When a chromium substitutional on indium in bixbyite indium sesquioxide (Ia-3) (charge +1, spin 1, on the In site with 6 O at a mean 2.19 Å, about C2 symmetry, nucleus: In with 6 O at 2.11 to 2.26 Å, 3.83 Å from the atom with the most spin, mean of 2 alike) is calculated with HSE06 (remark: the isotropic part lacks core polarization), the isotropic hyperfine coupling constant a_iso for ¹¹⁵In is 14.7 MHz and the anisotropic ¹¹⁵In hyperfine interaction constant b (A∥ = a + 2b) is -0.52 MHz.